Simulation summary

At the HSE06 level, the complex formed by Sr incorporated on the Hf sublattice and Mg incorporated on the Hf sublattice in monoclinic hafnium(IV) oxide (remark: Mg_Hf–Sr_Hf(-4) may not be converged) shows an E_bind ((Mg_Hf–Sr_Hf)^4- formed from Mg_Hf^2- + Sr_Hf^2-, isolated defects minus complex) of -0.62 eV.